Formula & System & Theory & Remark & net charge on the attacked Nb by Bader partitioning [e] & AIM charge on the departing oxygen atom [e] & Bader charge of the sulfur from the molecule [e] & Bader charge q(H) of the transferred atom [e] \\
\hline
amorphous Nb2O5 & reaction Nb-O + H2S → Nb-SH + H-O of one molecule with one Nb-O bond, at one 2.01 Å bond picked for a low transition state, with the attacked Nb bonded to 5 O, and the leaving O to 2 Nb at an angle of 151° to the bond, in the product & r2SCAN+rVV10 & a learned potential made the glass; other bonds change too; the attacked bond doesn't fully break & 2.80 & -1.23 & -0.48 & 0.64 \\